Within r²SCAN, TcCoSi2 (P21) (no spin) is found to have a ρ of 7.30 g/cc, an energy of cohesion of 5.53 eV/atom and a density of states at the Fermi level of 0.559 per eV per atom.
rhombohedral LiBe4N3 (lithium beryllium nitride) (R-3m, #166) was studied in r²SCAN, where its ρ equals 2.52 g/cc, its formation energy with respect to competing phases equals 22 meV per atom and its energy of cohesion equals 5.01 eV/atom.
triclinic MgNpRuO6 (magnesium neptunium ruthenium oxide) (P-1, #2) was studied in r²SCAN, where its ρ equals 7.24 g/cc, its formation energy with respect to competing phases equals 13 meV per atom, its energy of cohesion equals 5.68 eV/atom and its density of states at the Fermi level equals 0.11 per eV per atom.
OsSe6 (P1) was studied in r2SCAN+rVV10, where its ρ equals 6.89 g/cc, its formation energy with respect to competing phases equals 41 meV per atom, its energy of cohesion equals 3.63 eV/atom and its density of states at the Fermi level equals 0.06 per eV per atom.
triclinic Cu2SiO5 (P-1, #2) was studied in r²SCAN, where its ρ equals 3.86 g/cc, its formation energy with respect to competing phases equals 47 meV per atom and its energy of cohesion equals 4.81 eV/atom.
orthorhombic NiMn2O6 (nickel manganese oxide) (Pnnm, #58) was studied in r2SCAN+U, where its ρ equals 5.43 g/cc.
Within r2SCAN+U, trigonal ZnFeIn2Ga2O7N (P3m1, #156) is found to have a ρ of 6.28 g/cc and a formation energy with respect to competing phases of 54 meV per atom.
tetragonal ZrTiN2 (zirconium titanium nitride) (P4/mmm, #123) was studied in r²SCAN, where its ρ equals 6.35 g/cc, its formation energy with respect to competing phases equals 87 meV per atom, its energy of cohesion equals 6.85 eV/atom and its density of states at the Fermi level equals 0.41 per eV per atom.
Within r2SCAN+U, Y2Cu2O5 (Pna21) is found to have a ρ of 5.42 g/cc and a formation energy with respect to competing phases of 20 meV per atom.
monoclinic SrZr2VN5 (strontium zirconium vanadium nitride) (P2_1/c, #14) was studied in r²SCAN, where its ρ equals 5.12 g/cc, its formation energy with respect to competing phases equals -36 meV per atom and its energy of cohesion equals 6.22 eV/atom.
Within r²SCAN, K3LiGe4 (Pnma) is found to have a ρ of 2.93 g/cc, a formation energy with respect to competing phases of -3 meV per atom and an energy of cohesion of 2.78 eV/atom.
Within r2SCAN+rVV10, Ge3SiTe5 (P31m) is found to have a ρ of 5.71 g/cc, a formation energy with respect to competing phases of -2 meV per atom, an energy of cohesion of 3.36 eV/atom and a density of states at the Fermi level of 0.21 per eV per atom.
orthorhombic BaCoN (barium cobalt nitride) (Cmcm, #63) was studied in PBEsol, where its ρ equals 5.79 g/cc, its formation energy with respect to competing phases equals 50 meV per atom and its density of states at the Fermi level equals 0.19 per eV per atom.
tetragonal VWSn2 intermetallic (I4mm, #107) was studied in r²SCAN, where its ρ equals 9.92 g/cc, its formation energy with respect to competing phases equals 215 meV per atom, its energy of cohesion equals 4.65 eV/atom and its density of states at the Fermi level equals 0.62 per eV per atom.
orthorhombic TiW2O6 (titanium tungsten oxide) (Pmn2_1, #31) was studied in r2SCAN+U, where its ρ equals 8.39 g/cc and its formation energy with respect to competing phases equals 16 meV per atom.
Within r2SCAN+rVV10, monoclinic ZrW2O7 (zirconium tungsten oxide) (P2_1/c, #14) is found to have a ρ of 8.24 g/cc, a formation energy with respect to competing phases of 99 meV per atom and an energy of cohesion of 6.90 eV/atom.
Within r²SCAN, trigonal Ti6NH (P-31c, #163) is found to have a ρ of 4.64 g/cc, a formation energy with respect to competing phases of 39 meV per atom, an energy of cohesion of 5.02 eV/atom and a density of states at the Fermi level of 0.73 per eV per atom.
Within r²SCAN, monoclinic Ag2InGe (silver indium germanide) (P2_1/m, #11) is found to have a ρ of 8.22 g/cc, a formation energy with respect to competing phases of 34 meV per atom, an energy of cohesion of 3.01 eV/atom and a density of states at the Fermi level of 0.25 per eV per atom.
Within r²SCAN, orthorhombic La2MoO5 (lanthanum molybdenum oxide) (Pnma, #62) is found to have a ρ of 5.87 g/cc and an energy of cohesion of 6.54 eV/atom.
monoclinic Cu2IrO4 (copper iridium oxide) (P2/m, #10) was studied in r²SCAN, where its ρ equals 7.20 g/cc, its formation energy with respect to competing phases equals 217 meV per atom, its energy of cohesion equals 4.38 eV/atom and its density of states at the Fermi level equals 0.32 per eV per atom.
Within r2SCAN+U, Co2InAlO6 (Pnma) (no spin) is found to have a ρ of 6.33 g/cc.
orthorhombic LaPtNbO6 (lanthanum platinum niobium oxide) (Pna2_1, #33) was studied in r²SCAN, where its ρ equals 7.47 g/cc, its formation energy with respect to competing phases equals 48 meV per atom and its energy of cohesion equals 6.12 eV/atom.
In experiments on Bi2O3 (P21/c), the cohesive energy is 3.61 eV per atom (heats of formation). In experiments on Bi2O3 (monoclinic, P21/c), the density is 9200 kg/m³. tetragonal Bi2O3 (bismuth oxide) (I4/m, #87) (no spin) was studied in r²SCAN, where its ρ equals 5.25 g/cc and its energy of cohesion equals 3.67 eV/atom.
monoclinic Bi2Ni2O5 (bismuth nickel oxide) (P2_1/c, #14) was studied in r2SCAN+U+rVV10, where its ρ equals 8.56 g/cc and its formation energy with respect to competing phases equals 96 meV per atom.